Computed values

CdSnZn$_2$Te$_4$ [I$\bar{4}$], (001) plane strained biaxially by +0.75% by GLLB-SC -> calculated band gap 0.6 eV
Sr$_3$Sc$_4$O$_9$ [R3] by DFT (PBEsol) -> mean electron mass 0.71 m_e
Ag$_2$InSbSe$_4$ [Fmmm] by HSE06 hybrid DFT -> calculated band gap 0.0 eV
HfRh$_4$In$_2$Si [P4/mmm] by HSEsol -> calculated band gap 0.0 eV
Co$_3$NP [Cmcm] by MACE-MPA-0 (machine-learned potential) -> shear modulus (Hill average) 41.19 GPa, Young's modulus (Hill average) 111.0 GPa, Poisson's ratio (Hill average) 0.348, longitudinal speed of sound in a polycrystal 4.773 km/s, transverse speed of sound in a polycrystal 2.307 km/s, elastic Debye temperature 364.3 K
Ag2TeBr6 [R-3], R3 order with 33% unlike pairs by SevenNet-l3i5 (machine-learned potential) (remark: doubtful: it includes the strain energy of another functional's geometry) -> energy of formation -0.3 eV/atom
Sr4Ca2SnGeS8 [C2/m] by DFT (PBEsol) -> calculated smallest direct gap 1.819 eV
PbZnSe$_2$ [I$\bar{4}$2d] by evGW0@r2SCAN -> calculated band gap 1.5 eV
ReNiSn [P$\bar{4}$2m] by DFT (PBEsol) -> density of states within about 0.4 eV of the Fermi level 1.052 states/eV per atom, energy relative to the F-43m order -61.74 meV/atom
Ru$_2$CuAl$_3$ [P4/mmm] by DFT (PBEsol) -> elastic constant C33 318.2 GPa, elastic constant C44 106.9 GPa, Poisson's ratio (Hill average) 0.255, longitudinal speed of sound in a polycrystal 6.675 km/s, transverse speed of sound in a polycrystal 3.828 km/s, elastic Debye temperature 536.6 K
MgMn2C [R3m] by DFT (PBEsol) -> volume 12 Å³/atom
Cd$_4$Sn$_2$S$_3$Se$_3$ [Cm] by TM (remark: doubtful: it includes the strain energy of another functional's geometry) -> energy of formation -0.5 eV/atom